Calculated properties

[r²SCAN+rVV10//rev-vdW-DF2] H2(a) → 2 H(a) over Ru(0001) predosed with Cl to 6.9 atoms/nm², 1.02 nm² cell (remark: the same calculation in rev-vdW-DF2 missed its lab check on clean surfaces' barriers; any barrier to entering the layer is left out; the top lies below the separated reactants or products): TS energy vs. gas-phase reactant = -0.11 eV
[DFT-HSE06] HfO2 (Pca21), Al on Hf's site next to a vacancy of O, charge +2, spin 1/2, on the O site with 4 Hf at a mean 2.18 Å, about C1 symmetry, nucleus: Hf with 6 O at 2.00 to 2.20 Å, 3.24 Å from the atom with the most spin (remark: the electron may be partly the host's own; the isotropic part lacks core polarization): hafnium-177 hyperfine interaction tensor eigenvalue closest to zero = -3.79 MHz, principal component of A(¹⁷⁷Hf) with the second-largest magnitude = -3.92 MHz, ¹⁷⁷Hf A-tensor eigenvalue of largest magnitude = -4.48 MHz
[r²SCAN on r²SCAN+rVV10 geometries] amorphous Ta2O5 with 4.7 OH groups/nm², adsorbed product of the step O-H* + Zr(NEtMe)4 → O-Zr(NEtMe)3* + HNEtMe, coverage 0.79 per nm² (remark: one small patch, and a learned potential made the glass; the surface is metastable, as it has a lower form; the product may have lower forms): ΔE_vac (adsorbate-covered minus adsorbate-free surface) = -0.23 eV
[harmonic transition-state theory on optB88-vdW//rev-vdW-DF2] step MoO(OH)Br2* → MoOBr2* + OH* on the tetragonal polymorph of MoSi2, (110) facet, Mo/Si-terminated (remark: the same calculation in rev-vdW-DF2 missed its lab check on barriers): log10 of the forward rate constant in s⁻¹ at 200 °C = 5.0, log10 of the forward rate constant in s⁻¹ at 300 °C = 6.2, log10 of the forward rate constant in s⁻¹ at 400 °C = 7.1, log10 of the site-normalized backward rate constant in s⁻¹ at unit coverages, 300 °C = 7.2
[r²SCAN+rVV10] (2×1)-reconstructed Si(001) slab with the remaining surface sites capped by Cl atoms, reaction Si2Cl6(g) → Si2Cl5* + Cl* (dissociative adsorption) at the two atoms of one dimer (bare Si and bare Si), 2.36 nm² cell (remark: not checked against measurements): energy of adsorption of the unreacted species (exothermic taken as negative) = -0.65 eV, ΔE_rxn (separated reactants → product) = -2.20 eV
[DLPNO-CCSD(T)/CBS//B3LYP-D4 plus ωB97M-V/SMD solvation] reaction HF + SiF3(OGa(OH)2(H2O)) → SiF4 + Ga(OH)3(H2O) in aqueous solution, undissociated molecules at 1 mol/L in pure water, no explicit solvent (remark: checked against only a few measurements; the continuum hydrates HF too weakly): Gibbs free energy change for the reaction at 25 °C = 6.3 kJ mol⁻¹
[r²SCAN on HSE06 geometries] monoclinic zirconium dioxide (P21/c), substitutional Ir on the Zr site (Ir_{Zr}), charge -2, spin 1/2, about C1 symmetry, nucleus: O with 1 Ir at 1.93 Å and 2 Zr at 2.03 to 2.14 Å, 1.93 Å from the atom with the most spin (remark: this charge is never the stable one; in a test radical the isotropic part was over 25% off the all-electron value): ¹⁷O hyperfine coupling (Axx + Ayy + Azz)/3 = -11.6 MHz, anisotropic part b of the ¹⁷O hyperfine interaction (A∥ = a_iso + 2b) = -16.9 MHz
[transition-state theory on RPBE with r²SCAN+rVV10's prefactor] a single W adatom on Au(111) under 3% of biaxial tension (remark: not checked against measurements; a lower site may have been missed; the adatom is metastable, as it's lower once it enters or rearranges the surface; the prefactor is assumed, and may be tenfold off; only a scale, as the barrier is under 3 kT): site-exchange rate per path with a top-layer atom, 25 °C = 2.7e+12 s⁻¹, site-exchange rate per path with a top-layer atom, 100 °C = 2.8e+12 s⁻¹, site-exchange rate per path with a top-layer atom, 250 °C = 2.9e+12 s⁻¹, site-exchange rate per path with a top-layer atom, 400 °C = 3e+12 s⁻¹
[RPBE//r²SCAN+rVV10] hydroxylated hexagonal La2O3(0001) surface with 10.0 OH/nm², reaction O-H* + WF6 → O-WF5* + HF (first ligand exchange), 1.20 nm² cell (remark: r2SCAN+rVV10 missed its lab check on barriers; a higher saddle may lie on the way; a more strongly bound state lies off this path; other bonds change too): barrier height referenced to the adsorbed state = 1.19 eV
[RPBE//rev-vdW-DF2] surface reaction HCOOH(ads) → HCO(ads) + OH(ads) on PF3-covered Rh(111) (3.0 PF3 per nm²), 1.01 nm² cell (remark: the barrier may be too high, as the path starts above the reactants' lowest state; the clean surface's value is doubtful): change in apparent activation energy relative to the clean surface, both measured from the gas phase = 0.19 eV
[HSE06 on r²SCAN geometries] amorphous In-Ga oxide (In:Ga = 1:1), Ga atom (bonded to 5 O; 2.61 Å from the defect) at an O vacancy with one H 2.4 Å away (charge -1; as H on metal; the missing O was bonded to 1 In and 2 Ga; the metals nearest to the vacant site are Ga at 1.3 Å, In at 1.9 Å, Ga at 2.2 Å, Ga at 3.6 Å and In at 3.6 Å) (remark: such values missed their lab check; a learned potential made the glass; metals trap two of the electrons, and in HSE06 such forms are almost never as stable as charge +1): ⁷¹Ga quadrupolar coupling constant C_Q = -21.2 MHz
[HSE06-D3(BJ)//r²SCAN+rVV10] HfF4 surface with (-111) orientation, reaction Hf* + 4 F* + SiH4(g) → Hf vacancy + HfHF3(g) + SiH3F(g) at a top Hf atom (originally bonded to 6 F), 1.78 nm² cell (remark: r2SCAN+rVV10 missed its lab check on which materials etch): ΔE_overall per atom removed = 3.75 eV
[r²SCAN+rVV10] diamond(111), with one H on each top C atom, etch step (*C)3CH + CF3(g) → (*C)3C• + CHF3(g) (CF3• taking H), 0.88 nm² cell (remark: charges from the smooth valence density): Bader charge of the reacting H atom at the transition state = 0.14 e
[HISS] O vacancy close to the Ge(001)/Al2O3 interface, 6.0 Å into the amorphous Al2O3 from interface 1, the upper (001) face of Ge against Al2O3, total charge +1, reaction: H in the O vacancy → the vacancy + H on a nearby anion (remark: one path at one site in one model; an end point may not be fully relaxed; the path dips below its start; the path dips below its end; not checked against measurements): reaction energy = 2.18 eV
[B3LYP-D4/C-PCM] third transition state in the aqueous oxidation of the Ge-Si bond of Ge(OH)F2-SiH3 (a cluster model of SiGe) by HO2⁻, 3 further explicit waters, etchant at 1 mol/L, multistep oxidation; at this point: 2 Ge-O bonds form and O-O breaks: interatomic distance r(Ge-Si) for the bond to the departing group = 4.577 Å, imaginary frequency (absolute value) = 446 1/cm, r(Ge–O, forming) = 2.315 Å, entering group–reaction centre–leaving group angle = 21 °
[DFT-r2SCAN] cubic copper (Fm-3m), Co_Cu–Ti_Cu defect pair, 108-site supercell (remark: this method missed its lab check on indium's pairs in Cu and Ag; the functionals find different magnetic states; a lower filling of the d orbitals may be missing): Eb of the most stable configuration found (Eb > 0 for attraction) = 0.158 eV
[r²SCAN+rVV10] amorphous MgAl2O4, one Ar atom, at one cell's bottleneck, in a ring of 4 Al, 1 Mg and 5 O atoms, centred 1.29 Å from the nearest atom of the undisturbed glass, closest contact Ar to Al 2.23 Å, at the transition state (remark: a learned potential made the glass; bonds of the glass change; a lower path may be missing): harmonic vibrational frequency of the guest's highest mode with the glass atoms frozen = 390 1/cm, harmonic wavenumber ν̃ of the 2nd highest guest mode in a rigid glass matrix = 250 1/cm
[r²SCAN on HSE06 geometries] gallium(III) nitride, Mn-P pair (Mn_{Ga}–P_{N}), charge +2, spin 1, about C3v symmetry, nucleus: N with 1 Mn at 1.80 Å and 3 Ga at 2.02 to 2.04 Å, 1.8 Å from the atom with the most spin, mean of 3 alike (remark: in a test radical the isotropic part was over 25% off the all-electron value): isotropic hyperfine parameter A_iso of ¹⁴N = -2.04 MHz, ¹⁴N anisotropic hyperfine constant b (A∥ = a + 2b) = -1.68 MHz
[LDA on r²SCAN+rVV10 geometries] wurtzite-type Zn0.67Mg0.33O(0001) capacitor with Al-terminated NiAl(001) electrodes at zero bias, 8 cation planes thick, ordered alloy with zigzag chains of the rarer cation, CsCl-type NiAl strained to fit the film, single domain (remark: not checked against measurements; an interface reacted; sensitive to the k-mesh; carriers spilled into the film in r2SCAN+rVV10, so barriers and fields reflect a pinned band edge, not the interface): Ez in the film (+z along the out-of-plane polarization) = 1.6 MV/cm
[optB88-vdW//rev-vdW-DF2] reaction Si3H8* → SiH3SiH2* + SiH3* on Ru/Si-terminated CsCl-type RuSi(110) precovered with 3.1 PF3 per nm², 0.97 nm² cell (remark: not checked against measurements; an adsorbate has partly split; it may split as it lands): reaction energy E_rxn, non-interacting separate adsorbates = -0.96 eV
[RPBE on rescaled rev-vdW-DF2 geometries] N at a subsurface interstitial site of the Si/Ti-terminated TiSi(210) surface, axes b < c < a, the most weakly bound atom of an adsorbed layer of 10.3 N atoms/nm² (10 per cell), with the others left on the surface, most stable site 2.15 to 4.3 Å deep (remark: the same calculation in rev-vdW-DF2 missed its lab check on pure metals; the layer reconstructs the surface, and other reconstructions may be lower; reference state: metastable, as a structure with one of the layer's atoms under the surface lies lower): energy relative to the N adatom = 0.67 eV
[DFT-HSE06] a Si vacancy near the interface of HfO2/SiO2 on Si(001), 1.7 Å into the Si from interface 1, the upper (001) face of Si against SiO2, at a site bonded to 4 Si (remark: one site in one model; a nearby site is lower; a lower state of another sort isn't counted; the defect moves or rebonds away from this site; includes a wider rearrangement of the stack; this method missed its lab check): spacing of the (q/q−1) and (q+1/q) charge transition levels, U_eff = ε(q/q−1) − ε(q+1/q), at q = +1 = 0.43 eV, spacing of the (q/q−1) and (q+1/q) charge transition levels, U_eff = ε(q/q−1) − ε(q+1/q), at q = 0 = 0.26 eV
[DFT-HSE06] missing C atom near the SiO2/4H-SiC(1-100) interface, 1.2 Å into the 4H-SiC from interface 2, at a site bonded to 4 Si (remark: one site in one model; a metastable level; this method missed its lab check; includes rebonding): ε_vert(+1 → 0) − E_VBM of 4H-SiC = 2.66 eV, ionic relaxation energy in charge state 0 after a vertical transition from charge state +1 = 1.37 eV, ε_vert(0 → +1) − E_VBM of 4H-SiC = 0.47 eV, ionic relaxation energy in charge state +1 after a vertical transition from charge state 0 = 0.82 eV, ΔQ (+1/0) = 7.5 amu^½ Å
[r²SCAN molecular dynamics] antimony(III) telluride, Sb knock-on, tetradymite structure, bonded to 6 Te, 140-atom cell at 0 K, at r2SCAN+rVV10's lattice, kicked about 3° off [11-20], 43° from pointing at a bonded neighbour, on a line that passes 0.2 Å from the Sb atom 4.3 Å ahead: highest kinetic energy reached by any atom except the primary knock-on atom after a recoil of 6.91 eV = 1.7 eV, highest kinetic energy reached by any atom except the primary knock-on atom after a recoil of 7.57 eV = 1.9 eV, highest kinetic energy reached by any atom except the primary knock-on atom after a recoil of 8.29 eV = 2.0 eV
[PBE0-D3(BJ)//ωB97X-D3(BJ)] the gas-phase oxidative addition Rh(C2H4)(acac) + H2S → RhH(C2H4)(acac)(SH), acac: acetylacetonate (remark: the same calculation in ωB97M-V missed its lab check on transition metals' reaction enthalpies): enthalpy change from reactants to products at 298 K = -111.0 kJ mol⁻¹
[DFT-HSE06] rhombohedral LAO (R-3c), Hf-vacancy pair (Hf_{Al}–V_{La}), in its lowest form at each charge (remark: rough, as the host's stress is far from linear; not checked against measurements): pressure coefficient of the (-1/-2) charge transition level with respect to the valence band edge = -2 meV/GPa, pressure coefficient of the (-1/-2) transition level relative to the conduction band, as depth below the CBM = -7 meV/GPa
[rev-vdW-DF2] amorphous InGaZnO4 with 6.9 OH/nm², band of the O-H stretch of OH bonded to In and Zr (mixed with the O-H stretch of OH bonded to Ga; one mode per cell) at the reacting site after the step O-ZrCl3* + H2O → O-ZrCl2(OH)* + HCl (earlier: ZrCl4 binds at O-H and loses Cl as HCl), 1.2 nm² cell (remark: one small patch, and a learned potential made the glass; other bonds also changed, which the equation doesn't show; the product may have lower forms): mean bond distance of the stretching bonds = 0.972 Å
[DFT-r2SCAN] amorphous In-Ga-Zn oxide (In:Ga:Zn = 2:1:2), O atom (bonded to 1 In and 2 Zn; 3.78 Å from the defect) at an O vacancy holding one H (charge -1; as H on metal; the missing O was bonded to 1 In, 1 Ga and 1 Zn; nearest metals Ga at 1.8 Å, Zn at 1.9 Å, Zn at 2.5 Å, In at 2.7 Å and Ga at 3.6 Å) (remark: not checked against measurements; a learned potential made the glass; it may ionize in a larger cell; metals trap two of the electrons, and in HSE06 such forms are almost never as stable as charge +1; without the cell's charged background, about 0.2 eV higher per unit of positive charge; with the core hole its sign may differ): initial-state O 1s binding energy relative to the average for oxygen in the defect-free film = -0.48 eV, O 1s BE shift (initial state only, same atom, defective minus pristine) = -0.03 eV
[PBEsol on r²SCAN geometries] Ni3Si (Pm-3m), dissolved Mg, rich limits set by the pure elements or spontaneous vacancies, ignoring other compounds (remark: not checked against measurements): equilibrium activation energy for diffusion by the interstitial mechanism, relative to its most stable site (Ni-rich limit) = 6.08 eV, equilibrium activation energy for diffusion by the interstitial mechanism, relative to its most stable site (Si-rich limit) = 5.65 eV
[rev-vdW-DF2 with HSE06 band edges] tetragonal ordered Mg0.5Zn0.5Se (P-4m2), substitutional Te on the Se site (Te_{Se}), an ordered alloy, with the pure elements as reservoirs (remark: not checked against measurements): defect formation energy E^f for a mid-gap Fermi level = 0.90 eV, most stable charge state with the Fermi level at midgap = 0.00 e
[HSE06-D3(BJ)//r²SCAN+rVV10] a-Si3N4 surface at coverages of 4.3 nm⁻² for NH2 and 4.3 nm⁻² for NH, etch step (*N)2(*NH)Si(NH2) + HF(g) + H2O(g) → (*N)(*NH)SiF(NH2) + *NH + H2O(g) (HF breaking the Si-N back bond (to *N), with H2O as the proton's relay), at the Si that starts bonded to N at 1.71, N at 1.71, N at 1.81 and N at 1.85 Å, whose 1.81 Å bond breaks, 1.16 nm² cell (remark: not checked against measurements; one patch of a glass that a learned potential made; one site of one small amorphous model; the surface is metastable, as it has a lower form): energy of co-adsorption of both molecules prior to reaction (exothermic negative) = -1.69 eV, energy of the separated products relative to the separated reactants for the best site found = -2.14 eV
[HSE06 (relaxed in HSE06)] substitutional chlorine impurity (Cl_O) in amorphous In-Ga-Zn-O of composition In:Ga:Zn = 2:1:1 (remark: a learned potential made the glass; not checked against measurements; the sites that gave a value needn't be typical): standard deviation over sites of the Fermi level, counted upwards from the conduction band minimum, at which the ion takes two electrons and parts into a neutral O vacancy and a distant ion (charge +1) = 0.27 eV